ωB97X-D3(BJ) gives the gas-phase oxygen transfer Ru(dmbd)(CO)2 + N2O → RuO(dmbd)(CO)2 + N2 (dmbd: 2,3-dimethylbutadiene) a distance between the newly bonded Ru and O atoms in the first product of 1.72 angstrom, a Mayer's bond order for the new ruthenium-oxygen bond in the first-listed product of 1.65 and a net atomic charge of Ru in the first product by Hirshfeld partitioning of 0.44 e.
ωB97X-D3(BJ) gives gaseous Ru(acac)(CO)⁺ (singlet, cation of: (acetylacetonato)(carbonyl)ruthenium) a Ru–O interatomic distance (central atom to ligand) of 1.917 angstrom, a Ru–C interatomic distance (central atom to ligand) of 1.834 angstrom, an angle between the Ru–C and Ru–O bonds of 95 deg and an O–Ru–O interatomic angle of 98 deg.
ωB97X-D3(BJ) predicts that gaseous RuOBr4⁺ (doublet, rearranged, cation of: tetrabromooxoruthenium) has a d(Ru–O) of 1.605 angstrom and a minimum Ru-Br distance of 2.293 angstrom.
ωB97X-D3(BJ) predicts that the gas-phase protolysis Ru(C2H5)Cp(CO)2 + CH3CH(CH3)OH → Ru(CH3CH(CH3)O)Cp(CO)2 + C2H6 has a distance between the newly bonded Ru and O atoms in the first product of 2.03 angstrom, a Mayer's bond order for the new ruthenium-oxygen bond in the first-listed product of 0.75, a net atomic charge of Ru in the first product by Hirshfeld partitioning of 0.39 e, a H–C internuclear separation for the new bond in the second-listed product of 1.10 angstrom and a Mayer bond order of the new H-C bond in the second product of 0.98.
ωB97X-D3(BJ) predicts that gaseous Ru(O2CH)3⁻ (singlet, anion of: tris(formato)ruthenium) has a Ru–O interatomic distance (central atom to ligand) of 2.165 angstrom, a min ∠O-Ru-O of 61 deg and a max. bond angle O-Ru-O of 164 deg.
ωB97X-D3(BJ) predicts that gaseous RuO2Cl2⁺ (doublet, cation of: dichlorodioxoruthenium) has a Ru–O interatomic distance (central atom to ligand) of 1.625 angstrom, a Ru–Cl interatomic distance (central atom to ligand) of 2.142 angstrom, a Cl–Ru–Cl interatomic angle of 101 deg, an angle between the Ru–Cl and Ru–O bonds of 109 deg and an O–Ru–O interatomic angle of 120 deg.
PBE0-D3(BJ) predicts that gaseous RuO3 has a Ru-O bond distance, center to ligand of 1.664 angstrom, an intrinsic atomic orbital partial charge on the central ruthenium of 1.52 e and a central-atom Ru charge from Bader charge analysis of 1.92 e.
ωB97X-D3(BJ) predicts that gaseous RuO⁺ (doublet, cation of: ruthenium monoxide) (remark: a ground state's spin is unsure) has a d(Ru–O) of 1.585 angstrom.
ωB97X-D3(BJ) gives gaseous RuO2F (name: fluorodioxoruthenium) a Ru–O interatomic distance (central atom to ligand) of 1.639 angstrom, a d(Ru–F) of 1.845 angstrom, an angle between the Ru–F and Ru–O bonds of 117 deg and an O–Ru–O interatomic angle of 125 deg.